r2SCAN on HSE06 geometries predicts that the Mn_Al defect in aluminum nitride (AlN) (charge -1, spin 5/2, about C3v symmetry, nucleus: Mn with 4 N at 2.06 to 2.08 Å, part of the defect and with the most spin) has a net spin within the atom's Voronoi cell of 4.440 electrons. r2SCAN+rVV10 predicts that the band of the rock of CH3 bonded to Si (mixed with the antisymmetric Si-C stretch of CH3 bonded to Si; the 3rd highest in wavenumber of 3 such; one mode per cell) at the reacting site before the step O-SiMe3* + BCl3 → O-BCl2* + SiMe3Cl (earlier: SiMe3(NMe2) binds at O-H and loses NMe2 as HNMe2) on OH-terminated α-cristobalite SiO2(101) with 4.9 single Si-OH groups per nm² (1.6 nm² per periodic cell) (remark: not checked against measurements) has an out-of-plane IR intensity per cell of 0.2 km/mol. HSE06 predicts that O on C's site in C in Fd-3m (net spin 0 μB at charge 0 and 1 μB at charge -1) (remark: the spin is unsure; may be a broken-symmetry spin state; other motions may carry the capture; such barriers missed their lab check, and real ones can be far lower) has a Marcus electron-capture barrier, q = 0 of 1.87 eV. harmonic transition-state theory on rev-vdW-DF2 predicts that the reaction Mo(CH3NCH2)(N(CH3)2)3* → Mo(N(CH3)2)3* + CH3NCH2* on Mo/Si-terminated tetragonal MoSi2(110) (remark: this method missed its lab check on barriers) has a log10(kf/s⁻¹) at 200 °C of 3.2, a log10(kf/s⁻¹) at 300 °C of 5.0, a log10(kf/s⁻¹) at 400 °C of 6.3 and a log10 of the backward rate constant in site⁻¹ s⁻¹ at 300 °C and unit coverages of -4.3. LAK on r2SCAN geometries predicts that an In atom (bonded to 6 O; 3.91 Å from the defect) at an O vacancy holding one H (charge -1; as H on metal; the missing O was bonded to 3 In; nearest metals In at 1.9 Å, In at 2.0 Å, In at 2.4 Å, In at 3.0 Å and Ga at 3.5 Å) in amorphous 3:2:1 indium-gallium-zinc oxide (remark: such values missed their lab check, which had only other elements; a learned potential made the glass; metals trap two of the electrons, and in HSE06 such forms are almost never as stable as charge +1; the sign means little, as η is near 1) has a ¹¹⁵In NMR quadrupolar coupling parameter C_Q of -128 MHz. RPBE//rev-vdW-DF2 predicts that scission of surface-bound RhCl(PF3)2 into surface-bound RhCl(PF3) and PF3 on Rh(211) predosed with B to 11.2 atoms/nm² (slab cell with a surface area of 1.78 nm²) (remark: the surface itself rearranges; a bond is so stretched that an adsorbate may be little more than its pieces; it may split as it lands) has an activation energy from the adsorbed reactant of 0.11 eV. PBEsol ΔSCF on HSE06 geometries gives a Zn atom (bonded to 4 O at 1.94 to 2.04 Å; 3.0 Å from the defect's centre; 6.7 Å into the amorphous InGaZnO4 from the other interface) at an O vacancy with added 2 H (charge +4; 6.3 Å into the amorphous InGaZnO4 from the interface) in a stack of amorphous Al2O3 film on amorphous InGaZnO4 (remark: atoms' shifts narrowly missed their lab check; one small model of the interface; includes a wider rearrangement of the stack; an unsure alignment; the passivant doesn't stay bonded at the defect) a defect-induced shift in the Zn 2p binding energy of the same atom of 0.74 eV, a Zn 2p initial-state shift referenced to the same atom without the defect of 0.87 eV and a final-state contribution to the Zn 2p core-level shift relative to the same atom without the defect of -0.13 eV. PBEsol on HSE06 geometries gives the Ag_i defect in corundum (aluminum oxide) (charge 0, spin 1/2, about C3 symmetry, nucleus: O with 4 Al at 1.80 to 2.00 Å, 4.42 Å from the atom with the most spin, mean of 3 alike) (remark: this charge is never the stable one) a ¹⁷O Fermi contact term of -14.3 MHz, a uniaxial hyperfine constant b of the oxygen-17 nucleus (A∥ = a + 2b) of -0.70 MHz, an oxygen-17 quadrupole coupling constant (QCC) of -2.18 MHz and a net spin within the atom's Voronoi cell of 0.006 electrons. LAK on r2SCAN geometries gives an O atom (bonded to 2 Ga and 1 Zn; 2.57 Å from the defect) at an O vacancy holding one H (charge +1; as H on metal; the missing O was bonded to 1 Ga and 3 Zn; nearest metals Zn at 1.7 Å, Zn at 2.1 Å, Ga at 2.7 Å, Zn at 2.7 Å and Ga at 3.5 Å) in amorphous 1:3:6 indium-gallium-zinc oxide (remark: such values missed their lab check; a learned potential made the glass) a C_Q(¹⁷O) of 5.45 MHz. HSE06 on r2SCAN geometries predicts that an O atom (bonded to 3 In and 1 Zn; 3.95 Å from the defect) at an O vacancy holding one H (charge -1; as H on metal; the missing O was bonded to 4 In; nearest metals In at 1.9 Å, In at 2.0 Å, In at 2.3 Å, In at 2.9 Å and Zn at 3.7 Å) in amorphous oxide of In and Zn in the atomic ratio 5:1 (remark: such values missed their lab check; a learned potential made the glass; it may ionize in a larger cell; metals trap two of the electrons, and in HSE06 such forms are almost never as stable as charge +1) has a C_Q(¹⁷O) of 1.94 MHz. r2SCAN predicts that one additional La atom in an amorphous SiOₓ network with x = 1.75 (net charge 0, mean of per-cell minimum-energy sites) (remark: this method missed its lab check; the glass is a bond-switching model) has a nearest-neighbour distance from La of 2.15 Å. r2SCAN gives interstitial H near the interfaces of the HfO2/SiO2/Si(001) structure (1.3 Å into the amorphous SiO2 from interface 1, the upper (001) face of Si against SiO2, bonded to 1 Si at charge +1, bonded to 1 Si at charge -1, Fermi level at the VBM of Si, against H2 molecules) (remark: one site in one model; its rebonding leaves an atom further out short of a bond; not converged with the cell's size; not checked against measurements) an E_form(q = +1) of 0.87 eV. HSE06 on r2SCAN geometries gives an In atom (bonded to 5 O; 3.19 Å from the defect) at interstitial H (charge -1; as H on metal; nearest metals In at 1.9 Å, Zn at 2.0 Å, In at 2.2 Å, In at 3.2 Å and In at 3.2 Å) in amorphous In-Zn oxide (In:Zn = 1:2) (remark: such values missed their lab check, which had only other elements; a learned potential made the glass; usually not the lowest form at this charge) a ¹¹⁵In NMR quadrupolar coupling parameter C_Q of -293 MHz. r2SCAN-D4/SMD//B3LYP-D4 predicts that the aqueous cleavage of the B-O bond of B(OH)F-OSi(OH)3 (a cluster model of borosilicate glass) by HF2⁻ with NH4⁺ (3 further explicit waters, etchant at 1 mol/L, its parts already together, associative path) (remark: this method missed its lab check) has a Gibbs energy change ΔG for forming the prereaction complex from the separated reactants at 25 °C of -3.6 kJ/mol, a free energy of the B–F bond-forming transition state TS1 relative to the isolated reactants at 25 °C of 14.5 kJ/mol, a Gibbs free energy at 25 °C of adduct intermediate Int1 referenced to the infinitely separated reactants of -28.4 kJ/mol, a ΔG(separated reactants → TS2) at 25 °C (H transfer) of -5.6 kJ/mol, a relative Gibbs energy of the adduct INT2 (25 °C, separated reactants as zero) of -3.6 kJ/mol and a Gibbs energy ΔG of the post-reactive complex relative to the reactants at infinite separation (25 °C) of -42.4 kJ/mol. harmonic transition-state theory on optB88-vdW//rev-vdW-DF2 gives the reaction Ir(C2H4)* → Ir* + C2H4* on Ir(100) (remark: the same calculation in rev-vdW-DF2 missed its lab check on barriers; an earlier saddle may be higher) a log10(kf/s⁻¹) at 200 °C of 5.1, a log10(kf/s⁻¹) at 300 °C of 6.3, a log10(kf/s⁻¹) at 400 °C of 7.2 and a log10 of the backward rate constant in site⁻¹ s⁻¹ at 300 °C and unit coverages of 8.8. r2SCAN on HSE06 geometries predicts that the Au_Si defect in zinc-blende SiGe in F-43m (an ordered alloy, charge +1, spin 1, about C1 symmetry, nucleus: Si with 4 Ge at 2.38 to 2.42 Å, 3.98 Å from the atom with the most spin) (remark: the ground state is unsure) has a net spin within the atom's Voronoi cell of 0.027 electrons.